DFT results

amorphous mixed oxide of indium, gallium and zinc in the atomic proportions 1:1:4, H atom (neighbours Zn at 1.83 Å (which has 4 O), Zn at 2.09 Å (4 O); nearest O at 2.21 and 2.30 Å) with the most spin in its sphere at interstitial H (charge 0; as H on metal; nearest metals Zn at 1.8 Å, Zn at 2.1 Å, Ga at 2.4 Å, Zn at 2.4 Å and Zn at 2.9 Å) by r2SCAN meta-GGA (remark: a learned potential made the glass; this form is never the stable one in HSE06) → Ns↑ − Ns↓ in the atom's PAW sphere 0.253 electrons
amorphous mixed oxide of indium, gallium and zinc in the atomic proportions 1:4:1, Ga atom (neighbours O at 1.90, 1.92, 1.94 and 2.07 Å; nearest metal Ga at 2.84 Å; 1.86 Å from the defect) with the most spin in its sphere at an O vacancy (charge +1; the missing O was bonded to 3 In and 1 Ga; nearest metals Ga at 1.9 Å, In at 2.3 Å, In at 2.6 Å, In at 2.6 Å and Ga at 3.2 Å) by HSE06 on r2SCAN geometries (remark: a learned potential made the glass; this form is never the stable one in HSE06) → Ns↑ − Ns↓ in the atom's PAW sphere 0.072 electrons, spin-up minus spin-down p occupancy of the atom's PAW sphere 0.059 electrons, on-site d spin population (PAW sphere) 0.009 electrons
InGaZnO4 (amorphous, low density, 5.24 g/cm³), O atom (neighbours Ga at 1.82 Å (which has 3 O), Zn at 2.05 Å (4 O), Zn at 2.15 Å (4 O), In at 2.53 Å (5 O); 2.06 Å from the defect) at an O vacancy (charge +1; the missing O was bonded to 2 Ga and 1 Zn; nearest metals Ga at 1.6 Å, Ga at 1.8 Å, Zn at 2.0 Å, Zn at 3.1 Å and Ga at 3.7 Å) by r2SCAN meta-GGA (remark: a learned potential made the glass; this form is never the stable one in HSE06) → Ns↑ − Ns↓ in the atom's PAW sphere 0.004 electrons, spin-up minus spin-down p occupancy of the atom's PAW sphere 0.082 electrons
amorphous mixed oxide of indium, gallium and zinc in the atomic proportions 5:1:3, In atom (neighbours O at 2.03, 2.05, 2.10 and 2.12 Å; nearest metal In at 3.18 Å; 2.35 Å from the defect) at an O vacancy (charge +1; the missing O was bonded to 4 In; nearest metals In at 2.0 Å, In at 2.3 Å, In at 2.4 Å, In at 2.6 Å and In at 3.7 Å) by HSE06 on r2SCAN geometries (remark: a learned potential made the glass; it may ionize in a larger cell; this form is never the stable one in HSE06) → Ns↑ − Ns↓ in the atom's PAW sphere 0.006 electrons, spin-up minus spin-down p occupancy of the atom's PAW sphere 0.002 electrons, on-site d spin population (PAW sphere) 0.002 electrons
In-Zn-O in the amorphous phase (In:Zn at. ratio 1:3), O atom (neighbours Zn at 1.95 Å (which has 4 O), Zn at 1.98 Å (4 O), Zn at 2.02 Å (4 O), In at 2.27 Å (4 O); 2.96 Å from the defect) at an O vacancy (charge +1; the missing O was bonded to 2 In and 1 Zn; nearest metals Zn at 1.8 Å, In at 2.2 Å, In at 2.3 Å, Zn at 3.2 Å and Zn at 3.3 Å) by LAK on r2SCAN geometries (remark: a learned potential made the glass; it may ionize in a larger cell; this form is never the stable one in HSE06) → Ns↑ − Ns↓ in the atom's PAW sphere 0.007 electrons, spin-up minus spin-down p occupancy of the atom's PAW sphere 0.062 electrons
Ga-Zn-O in the amorphous phase (Ga:Zn at. ratio 2:1), Zn atom (neighbours O at 1.93, 1.95, 2.08 and 2.10 Å; H at 1.79 Å; nearest metal Zn at 2.94 Å; 1.79 Å from the defect) at interstitial H (charge 0; as H on metal; nearest metals Zn at 1.8 Å, Zn at 1.9 Å, Zn at 2.8 Å, Zn at 3.1 Å and Ga at 3.3 Å) by HSE06 on r2SCAN geometries (remark: a learned potential made the glass; this form is never the stable one in HSE06) → Ns↑ − Ns↓ in the atom's PAW sphere -0.009 electrons, spin-up minus spin-down p occupancy of the atom's PAW sphere 0.007 electrons, on-site d spin population (PAW sphere) 0.055 electrons
Ga-Zn-O in the amorphous phase (Ga:Zn at. ratio 1:1), Zn atom (neighbours O at 1.94, 2.00, 2.04 and 2.44 Å; nearest metal Ga at 2.65 Å; 2.19 Å from the defect) at an O vacancy (charge +1; the missing O was bonded to 1 Ga and 2 Zn; nearest metals Ga at 1.5 Å, Zn at 2.1 Å, Zn at 2.2 Å, Ga at 2.9 Å and Ga at 3.2 Å) by LAK on r2SCAN geometries (remark: a learned potential made the glass; this form is never the stable one in HSE06) → Ns↑ − Ns↓ in the atom's PAW sphere 0.051 electrons, spin-up minus spin-down p occupancy of the atom's PAW sphere 0.045 electrons, on-site d spin population (PAW sphere) 0.008 electrons
amorphous In-Ga-Zn oxide (In:Ga:Zn = 2:1:2), In atom (neighbours O at 2.08, 2.13, 2.25 and 2.35 Å; nearest metal Zn at 3.19 Å; 2.1 Å from the defect) with the most spin in its sphere at an O vacancy (charge +1; the missing O was bonded to 3 In; nearest metals In at 2.1 Å, In at 2.2 Å, In at 2.6 Å, In at 3.3 Å and Zn at 3.5 Å) by HSE06 on r2SCAN geometries (remark: a learned potential made the glass; this form is never the stable one in HSE06) → Ns↑ − Ns↓ in the atom's PAW sphere 0.117 electrons, spin-up minus spin-down p occupancy of the atom's PAW sphere 0.079 electrons, on-site d spin population (PAW sphere) 0.009 electrons
Ga-Zn-O in the amorphous phase (Ga:Zn at. ratio 1:2), Zn atom (neighbours O at 1.91, 1.96, 1.99 and 2.03 Å; nearest metal Zn at 2.94 Å; 4.34 Å from the defect) at an O vacancy (charge +1; the missing O was bonded to 1 Ga and 3 Zn; nearest metals Ga at 2.0 Å, Zn at 2.2 Å, Zn at 2.3 Å, Zn at 2.7 Å and Zn at 3.3 Å) by HSE06 on r2SCAN geometries (remark: a learned potential made the glass; this form is never the stable one in HSE06) → Ns↑ − Ns↓ in the atom's PAW sphere 0.002 electrons, spin-up minus spin-down p occupancy of the atom's PAW sphere 0.002 electrons, on-site d spin population (PAW sphere) 0.002 electrons
amorphous In-Ga-Zn oxide (In:Ga:Zn = 1:1:2), In atom (neighbours O at 2.05, 2.09, 2.14 and 2.21 Å; nearest metal In at 3.06 Å; 2.27 Å from the defect) at an O vacancy (charge +1; the missing O was bonded to 2 In and 2 Zn; nearest metals Zn at 2.0 Å, In at 2.1 Å, In at 2.3 Å, Zn at 2.5 Å and In at 3.2 Å) by HSE06 on r2SCAN geometries (remark: a learned potential made the glass; this form is never the stable one in HSE06) → Ns↑ − Ns↓ in the atom's PAW sphere 0.027 electrons, spin-up minus spin-down p occupancy of the atom's PAW sphere 0.011 electrons, on-site d spin population (PAW sphere) 0.005 electrons
amorphous Ga2O3, Ga atom (neighbours O at 1.86, 1.87, 1.88 and 1.88 Å; nearest metal Ga at 3.18 Å; 4.46 Å from the defect) at an O vacancy (charge +1; the missing O was bonded to 3 Ga; nearest metals Ga at 1.7 Å, Ga at 2.0 Å, Ga at 2.8 Å, Ga at 3.1 Å and Ga at 3.4 Å) by LAK on r2SCAN geometries (remark: a learned potential made the glass; it may ionize in a larger cell; this form is never the stable one in HSE06) → Ns↑ − Ns↓ in the atom's PAW sphere 0.006 electrons, spin-up minus spin-down p occupancy of the atom's PAW sphere 0.002 electrons, on-site d spin population (PAW sphere) 0.000 electrons
amorphous In-Ga-Zn oxide (In:Ga:Zn = 1:3:6), O atom (neighbours Zn at 1.82 Å (which has 3 O), Zn at 1.87 Å (3 O), Zn at 1.88 Å (4 O); 3.6 Å from the defect) at an O vacancy (charge +1; the missing O was bonded to 1 Ga and 3 Zn; nearest metals Zn at 1.7 Å, Zn at 1.9 Å, Zn at 2.2 Å, Zn at 2.9 Å and Ga at 2.9 Å) by r2SCAN meta-GGA (remark: a learned potential made the glass; this form is never the stable one in HSE06) → Ns↑ − Ns↓ in the atom's PAW sphere 0.002 electrons, spin-up minus spin-down p occupancy of the atom's PAW sphere 0.034 electrons
amorphous mixed oxide of indium, gallium and zinc in the atomic proportions 4:2:3, H atom (neighbours Zn at 1.80 Å (which has 4 O), In at 2.04 Å (5 O); nearest O at 2.31 and 2.46 Å) at interstitial H (charge 0; as H on metal; nearest metals Zn at 1.8 Å, In at 2.0 Å, Zn at 3.1 Å, In at 3.1 Å and Zn at 3.1 Å) by r2SCAN meta-GGA (remark: a learned potential made the glass; the structure isn't a minimum in HSE06; this form is never the stable one in HSE06) → Ns↑ − Ns↓ in the atom's PAW sphere 0.154 electrons
amorphous mixed oxide of indium, gallium and zinc in the atomic proportions 2:3:1, O atom (neighbours Ga at 1.82 Å (which has 4 O), In at 2.10 Å (6 O), In at 2.17 Å (3 O); 2.78 Å from the defect) at an O vacancy holding one H (charge 0; as H on metal; the missing O was bonded to 2 Ga and 1 Zn; nearest metals Zn at 2.1 Å, In at 2.1 Å, In at 2.5 Å, Ga at 3.2 Å and Ga at 3.6 Å) by HSE06 on r2SCAN geometries (remark: a learned potential made the glass; this form is never the stable one in HSE06) → Ns↑ − Ns↓ in the atom's PAW sphere 0.008 electrons, spin-up minus spin-down p occupancy of the atom's PAW sphere 0.050 electrons
In-Ga-O in the amorphous phase (In:Ga at. ratio 2:1), O atom (neighbours In at 2.06 Å (which has 3 O), In at 2.08 Å (5 O), In at 2.11 Å (5 O); 4.18 Å from the defect) at an O vacancy holding one H (charge 0; as H on metal; the missing O was bonded to 2 In and 1 Ga; nearest metals Ga at 1.9 Å, In at 2.2 Å, In at 2.3 Å, In at 3.4 Å and In at 3.5 Å) by LAK on r2SCAN geometries (remark: a learned potential made the glass; this form is never the stable one in HSE06) → Ns↑ − Ns↓ in the atom's PAW sphere 0.007 electrons, spin-up minus spin-down p occupancy of the atom's PAW sphere 0.088 electrons
amorphous mixed oxide of indium, gallium and zinc in the atomic proportions 1:3:2, Ga atom (neighbours O at 1.78, 1.84 and 1.88 Å; nearest metal In at 3.11 Å; 1.77 Å from the defect) at an O vacancy (charge +1; the missing O was bonded to 2 Ga and 1 Zn; nearest metals Ga at 1.8 Å, Ga at 1.8 Å, Zn at 2.1 Å, Ga at 2.9 Å and Zn at 3.5 Å) by LAK on r2SCAN geometries (remark: a learned potential made the glass; this form is never the stable one in HSE06) → Ns↑ − Ns↓ in the atom's PAW sphere 0.024 electrons, spin-up minus spin-down p occupancy of the atom's PAW sphere 0.052 electrons, on-site d spin population (PAW sphere) 0.013 electrons
amorphous mixed oxide of indium, gallium and zinc in the atomic proportions 3:1:2, H atom (neighbours Zn at 1.84 Å (which has 4 O), In at 2.31 Å (5 O); nearest O at 2.17 and 2.40 Å) with the most spin in its sphere at interstitial H (charge 0; as H on metal; nearest metals Zn at 1.8 Å, In at 2.3 Å, In at 2.8 Å, Zn at 3.0 Å and Ga at 3.1 Å) by HSE06 on r2SCAN geometries (remark: a learned potential made the glass; the structure isn't a minimum in HSE06; this form is never the stable one in HSE06) → Ns↑ − Ns↓ in the atom's PAW sphere 0.283 electrons
amorphous mixed oxide of indium, gallium and zinc in the atomic proportions 3:2:1, Ga atom (neighbours O at 1.83, 1.90, 1.95 and 2.32 Å; nearest metal Zn at 2.48 Å; 1.93 Å from the defect) with the most spin in its sphere at an O vacancy (charge +1; the missing O was bonded to 1 In, 1 Ga and 2 Zn; nearest metals Ga at 1.9 Å, Zn at 2.2 Å, Zn at 2.2 Å, In at 2.4 Å and In at 3.5 Å) by LAK on r2SCAN geometries (remark: a learned potential made the glass; it may ionize in a larger cell; this form is never the stable one in HSE06) → Ns↑ − Ns↓ in the atom's PAW sphere 0.067 electrons, spin-up minus spin-down p occupancy of the atom's PAW sphere 0.084 electrons, on-site d spin population (PAW sphere) 0.015 electrons
In-Ga-O in the amorphous phase (In:Ga at. ratio 3:1), In atom (neighbours O at 2.04, 2.06, 2.07 and 2.07 Å; nearest metal In at 3.42 Å; 2.53 Å from the defect) at an O vacancy (charge +1; the missing O was bonded to 2 In and 1 Ga; nearest metals Ga at 1.8 Å, In at 2.5 Å, In at 2.6 Å, Ga at 2.9 Å and In at 3.6 Å) by LAK on r2SCAN geometries (remark: a learned potential made the glass; it may ionize in a larger cell; this form is never the stable one in HSE06) → Ns↑ − Ns↓ in the atom's PAW sphere 0.002 electrons, spin-up minus spin-down p occupancy of the atom's PAW sphere 0.001 electrons, on-site d spin population (PAW sphere) 0.005 electrons
amorphous mixed oxide of indium, gallium and zinc in the atomic proportions 2:1:3, H atom (neighbours Zn at 1.70 Å (which has 4 O), In at 2.02 Å (5 O); nearest O at 2.28 and 2.49 Å) with the most spin in its sphere at interstitial H (charge 0; as H on metal; nearest metals Zn at 1.7 Å, In at 2.0 Å, Zn at 2.8 Å, Zn at 2.9 Å and Zn at 3.0 Å) by LAK on r2SCAN geometries (remark: a learned potential made the glass; the structure isn't a minimum in HSE06; this form is never the stable one in HSE06) → Ns↑ − Ns↓ in the atom's PAW sphere 0.174 electrons
In-Ga-O in the amorphous phase (In:Ga at. ratio 1:5), Ga atom (neighbours O at 1.81, 1.82 and 1.87 Å; nearest metal Ga at 2.74 Å; 1.84 Å from the defect) at an O vacancy (charge +1; the missing O was bonded to 3 Ga; nearest metals Ga at 1.8 Å, Ga at 2.2 Å, Ga at 2.4 Å, Ga at 3.4 Å and Ga at 3.5 Å) by LAK on r2SCAN geometries (remark: a learned potential made the glass; this form is never the stable one in HSE06) → Ns↑ − Ns↓ in the atom's PAW sphere 0.036 electrons, spin-up minus spin-down p occupancy of the atom's PAW sphere 0.067 electrons, on-site d spin population (PAW sphere) 0.020 electrons
amorphous In2O3, In atom (neighbours O at 2.06, 2.08, 2.11 and 2.16 Å; nearest metal In at 3.32 Å; 4.98 Å from the defect) at an O vacancy (charge +1; the missing O was bonded to 4 In; nearest metals In at 2.0 Å, In at 2.2 Å, In at 2.3 Å, In at 2.7 Å and In at 3.4 Å) by LAK on r2SCAN geometries (remark: a learned potential made the glass; it may ionize in a larger cell; this form is never the stable one in HSE06) → Ns↑ − Ns↓ in the atom's PAW sphere 0.004 electrons, spin-up minus spin-down p occupancy of the atom's PAW sphere 0.002 electrons, on-site d spin population (PAW sphere) 0.000 electrons
amorphous mixed oxide of indium, gallium and zinc in the atomic proportions 1:2:1, H atom (neighbours Zn at 1.72 Å (which has 4 O); nearest O at 2.29 and 2.31 Å) with the most spin in its sphere at interstitial H (charge 0; as H on metal; nearest metals Zn at 1.7 Å, Ga at 2.3 Å, Ga at 2.6 Å, Ga at 2.9 Å and Ga at 3.0 Å) by HSE06 on r2SCAN geometries (remark: a learned potential made the glass; this form is never the stable one in HSE06) → Ns↑ − Ns↓ in the atom's PAW sphere 0.284 electrons
amorphous mixed oxide of indium, gallium and zinc in the atomic proportions 10:1:1, In atom (neighbours O at 2.04, 2.08, 2.19, 2.21 and 2.23 Å; nearest metal Ga at 3.11 Å; 4.12 Å from the defect) at interstitial H (charge 0; as H on metal; nearest metals Zn at 1.7 Å, In at 2.2 Å, In at 2.8 Å, In at 3.0 Å and Ga at 3.2 Å) by r2SCAN meta-GGA (remark: a learned potential made the glass; the structure isn't a minimum in HSE06; this form is never the stable one in HSE06) → Ns↑ − Ns↓ in the atom's PAW sphere -0.003 electrons, spin-up minus spin-down p occupancy of the atom's PAW sphere 0.000 electrons, on-site d spin population (PAW sphere) 0.004 electrons
amorphous In-Ga-Zn oxide (In:Ga:Zn = 3:1:1), In atom (neighbours O at 2.20, 2.22, 2.26, 2.28, 2.29, 2.30 and 2.50 Å; nearest metal In at 3.10 Å; 4.39 Å from the defect) at an O vacancy (charge +1; the missing O was bonded to 3 In; nearest metals In at 2.0 Å, In at 2.1 Å, In at 2.3 Å, In at 3.3 Å and Ga at 3.6 Å) by r2SCAN meta-GGA (remark: a learned potential made the glass; it may ionize in a larger cell; this form is never the stable one in HSE06) → Ns↑ − Ns↓ in the atom's PAW sphere 0.006 electrons, spin-up minus spin-down p occupancy of the atom's PAW sphere 0.000 electrons, on-site d spin population (PAW sphere) 0.000 electrons
amorphous In-Zn oxide (In:Zn = 1:1), O atom (neighbours Zn at 1.98 Å (which has 4 O), Zn at 2.02 Å (3 O), Zn at 2.02 Å (4 O), In at 2.17 Å (6 O); 2.92 Å from the defect) at an O vacancy (charge +1; the missing O was bonded to 1 In and 2 Zn; nearest metals Zn at 1.7 Å, Zn at 2.0 Å, In at 2.4 Å, In at 3.4 Å and Zn at 3.6 Å) by LAK on r2SCAN geometries (remark: a learned potential made the glass; the structure isn't a minimum in HSE06; it may ionize in a larger cell; this form is never the stable one in HSE06) → Ns↑ − Ns↓ in the atom's PAW sphere 0.003 electrons, spin-up minus spin-down p occupancy of the atom's PAW sphere 0.032 electrons
In-Zn-O in the amorphous phase (In:Zn at. ratio 1:2), In atom (neighbours O at 2.04, 2.12, 2.16, 2.19 and 2.20 Å; nearest metal Zn at 3.03 Å; 3.57 Å from the defect) at an O vacancy holding two H (charge +1; as two H on metals; the missing O was bonded to 2 In and 2 Zn; nearest metals Zn at 1.9 Å, In at 2.1 Å, In at 2.3 Å, Zn at 3.0 Å and Zn at 3.4 Å) by HSE06 on r2SCAN geometries (remark: a learned potential made the glass; this form is never the stable one in HSE06) → Ns↑ − Ns↓ in the atom's PAW sphere -0.001 electrons, spin-up minus spin-down p occupancy of the atom's PAW sphere -0.001 electrons, on-site d spin population (PAW sphere) 0.001 electrons
amorphous Ga-Zn oxide (Ga:Zn = 1:5), Zn atom (neighbours O at 1.97, 1.97 and 2.27 Å; nearest metal Zn at 2.62 Å; 1.92 Å from the defect) with the most spin in its sphere at an O vacancy holding one H (charge 0; as H on metal; the missing O was bonded to 4 Zn; nearest metals Zn at 1.9 Å, Zn at 1.9 Å, Zn at 1.9 Å, Zn at 2.7 Å and Zn at 2.9 Å) by LAK on r2SCAN geometries (remark: a learned potential made the glass; it may ionize in a larger cell; this form is never the stable one in HSE06) → Ns↑ − Ns↓ in the atom's PAW sphere 0.087 electrons, spin-up minus spin-down p occupancy of the atom's PAW sphere 0.061 electrons, on-site d spin population (PAW sphere) 0.005 electrons
In-Ga-O in the amorphous phase (In:Ga at. ratio 1:2), Ga atom (neighbours O at 1.89, 1.91, 1.92, 1.95 and 1.96 Å; nearest metal Ga at 2.93 Å; 4.8 Å from the defect) at an O vacancy (charge +1; the missing O was bonded to 1 In and 3 Ga; nearest metals Ga at 1.8 Å, Ga at 1.8 Å, Ga at 2.3 Å, In at 2.8 Å and Ga at 3.1 Å) by LAK on r2SCAN geometries (remark: a learned potential made the glass; this form is never the stable one in HSE06) → Ns↑ − Ns↓ in the atom's PAW sphere 0.002 electrons, spin-up minus spin-down p occupancy of the atom's PAW sphere 0.002 electrons, on-site d spin population (PAW sphere) 0.001 electrons